First-principles data

AlAu2Ti2Tl (space group P-4m2) was studied in HSEsol+SOC, where its mean electron mass equals 0.64 electron masses.
As3Ga5NP (space group Imm2) was studied in TASK, where its hole mass (harmonic mean over directions) equals 0.185 m_e.
Within HSE06, MnTe (space group I4/m) (on the lattice of NiTe) is found to have a net moment of 2.12 μB per atom.
AsBaSr (space group I4/mmm) was studied in LAK, where its density of states within about 0.2 eV of the Fermi level equals 0.333 states/eV per atom.